Calculations on SrLaIr4 (space group F-43m) with DFT (PBEsol) yield a K0 of 181 GPa.
Calculations on Hf2Mo (space group Cmcm) with HSEsol+SOC yield a density of states within about 0.2 eV of the Fermi energy of 0.752 states/eV per atom.
Calculations on FeNiCu2 (space group I-4m2) with DFT (PBEsol) yield an E_form of 0.1 eV per atom.
With optB86b-vdW, we obtain for La2ScGa2 (space group Immm) (remark: doubtful: it includes the strain energy of another functional's geometry) an E_form of -0.5 eV per atom.
With PET-OMAD-S (machine-learned potential), we obtain for BaMgIn2 (space group Fm-3m) a K0 of 35 GPa.
Calculations on TaMoCo4 (space group F-43m) (lattice parameters set to HfMoCo4 values) with DFT-LDA yield a magnetic moment of 0.0 μB per atom.
Calculations on Pd2AgZn (space group Fm-3m) with HSE06 hybrid DFT yield a volume of 15 Å3/atom.
With r2SCAN+D3(BJ), we obtain for VSnPtSe6 (space group Cm) an average of the 6 shortest interatomic distances from the V site of 2.544 Å.
Calculations on Y3LuCo4 (space group Cm) with r2SCAN-L yield a density of states within about 0.2 eV of the Fermi energy of 1.014 states/eV per atom.
With r2SCAN meta-GGA, we obtain for Cu2Ag (space group Fd-3m) (lattice parameters set to Cu2In values) a mean NN distance of 2.638 Å and an average of the 16 shortest interatomic distances from the Ag site of 2.958 Å.
With DFT-LDA, we obtain for B4As3P (space group P-43m) a volume of 13 Å3/atom.
Calculations on In4SiGe3O14 (space group R-3m) with DFT (PBEsol) yield a computed smallest direct gap of 1.394 eV.
With DFT (PBEsol), we obtain for BeZn3STe3 (space group R3m) a lowest zone-center optical phonon frequency (negative if imaginary) of 36.44 1/cm.
Calculations on Ba2MgS2Br2 (space group I4/mmm) with r2SCAN meta-GGA (remark: without LO-TO splitting) yield a highest-frequency Γ mode without LO–TO splitting of 363 1/cm.
Calculations on Hf2TaWC4 (space group I4/mmm) with r2SCAN meta-GGA yield an E_form of -0.7 eV per atom.
Calculations on Ag2CuAl3 (space group P3m1) with r2SCAN meta-GGA yield a volume of 15 Å3/atom.